First-principles data

| compound | system | theory | remark | overall reaction energy per atom removed [eV] |
|---|---|---|---|---|
| amorphous-phase Al2O3, θ(F) = 7.2 nm⁻² | reaction Al* + 3 F* + Ga(NMe2)3(g) → Al vacancy + AlF2(NMe2)(g) + GaF(NMe2)2(g) at a top Al atom (originally bonded to 2 O and 2 F), lateral cell area of 1.11 nm² | rev-vdW-DF2//r2SCAN+rVV10 | r2SCAN+rVV10 missed its lab check on which materials etch; one patch of a glass that a learned potential made; the surface is metastable, as it has a lower form | 2.91 |
| α-AlF3(01-12) at its fivefold-coordinated site | reaction Al* + 3 F* + SiH4(g) → Al vacancy + AlHF2(g) + SiH3F(g) at a top Al atom (originally bonded to 5 F), lateral cell area of 1.92 nm² | r2SCAN+rVV10 | this method missed its lab check on which materials etch | 6.16 |